First-principles data

We ran collision-limit rate theory on ωB97M-V//ωB97X-D3(BJ) on the gas-phase protolysis RhCl3 + CH3OH → Rh(CH3O)Cl2 + HCl (remark: this method missed its lab check on rates; no saddle was found, and the real rate may be far lower; a ground state's spin is unsure) and found that its upper limit to log₁₀ k at 100 °C (high-pressure limit, k in cm³ molecule⁻¹ s⁻¹) is -12.6, its upper limit to log₁₀ k at 200 °C (high-pressure limit, k in cm³ molecule⁻¹ s⁻¹) is -12.0, its upper limit to log₁₀ k at 300 °C (high-pressure limit, k in cm³ molecule⁻¹ s⁻¹) is -11.6 and its upper limit to log₁₀ k at 400 °C (high-pressure limit, k in cm³ molecule⁻¹ s⁻¹) is -11.4.